Simulation summary

Ga2Al2P3As [Pmm2, orthorhombic] / PBE / length of lattice vector a: 3.936 Å / b-axis lattice constant: 7.871 Å / cell parameter along the c axis: 5.557 Å / volumetric mass density: 3.485 g cm⁻³ / average nearest-neighbor distance: 2.395 Å / average distance between Ga and its 4 nearest neighbours: 2.414 Å
zincblende zinc sulfide [F-43m, cubic] / PBE / length of lattice vector a: 5.445 Å / volumetric mass density: 4.009 g cm⁻³ / average nearest-neighbor distance: 2.358 Å / shortest interatomic distance: 2.358 Å [measured: a = 5.4 Å (sphalerite), density 4.102 g/cm³ (β, cubic)]
GeSi9 [R3m, rhombohedral] / PBEsol / length of lattice vector a: 3.857 Å / cell parameter along the c axis: 47.21 Å
HfZrC2 [R-3m, rhombohedral] / PBE / length of lattice vector a: 3.309 Å / cell parameter along the c axis: 16.20 Å